DFT-PBEsol run on low-cristobalite SiO2(101) (single-silanol coverage: 4.9 nm⁻²), band of the scissor of CH2 bonded to C and N (mixed with the antisymmetric deformation of CH3 bonded to C; 2 modes per cell) at the reacting site after the step O-SiMe3* + SiH2(NEt2)2 → O-SiH2(NEt2)* + SiMe3(NEt2) (earlier: SiMe3(NMe2) binds at O-H and loses NMe2 as HNMe2), cell area 1.6 nm² (remark: not checked against measurements; the product may have lower forms; rough, from few k-points) finished: infrared intensity (per cell, summed over both in-plane directions) = 4.0 km/mol